HSE06 predicts that a complex of substitutional indium and a carbon interstitial defect in diamond cubic Si (charge 0, spin 1/2, about Cs symmetry, nucleus: Si with 4 Si at 2.33 to 2.36 Å, 3.16 Å from the atom with the most spin, mean of 2 alike) (remark: sensitive to the k-mesh; rough, as it's sensitive to the k-mesh; the isotropic part lacks core polarization) has a ²⁹Si HFC Axx (principal value of smallest magnitude) of -29.3 MHz, an intermediate-magnitude principal value of the ²⁹Si hyperfine tensor of -30.3 MHz and a ²⁹Si principal hyperfine coupling constant of largest magnitude of -44.2 MHz.